Computed values

PET-MAD-S 1.6 (machine-learned potential) gives InLi3Na8Pb4 [P-6m2, No. 187] an energy of formation of -0.22 eV per atom. r2SCAN gives AlGaN2 [P4/mmm] (+0.5% uniaxial strain along [110]) (remark: without LO-TO splitting) a top optical phonon of 676 cm⁻¹.